Calculated properties

Compound & Symmetry & Method & Result \\
\hline
tetragonal Ba122 (BaFe2As2) & I4/mmm & r²SCAN & density 6.15 g/cm³; energy above competing phases -90 meV/atom; cohesive energy 4.11 eV/atom; states at Fermi level 0.09 per eV per atom \\
orthorhombic magnesium zinc sulfide (Mg3ZnS4) & Pmn21 & r²SCAN & density 2.53 g/cm³; energy above competing phases 26 meV/atom; cohesive energy 3.78 eV/atom \\
orthorhombic SrPd intermetallic & Cmcm & r²SCAN & density 5.94 g/cm³; energy above competing phases -13 meV/atom; cohesive energy 3.55 eV/atom; states at Fermi level 0.24 per eV per atom \\
cubic Pt7In intermetallic & Fm-3m & r²SCAN & density 19.55 g/cm³; energy above competing phases 1 meV/atom; cohesive energy 5.49 eV/atom; states at Fermi level 1.21 per eV per atom \\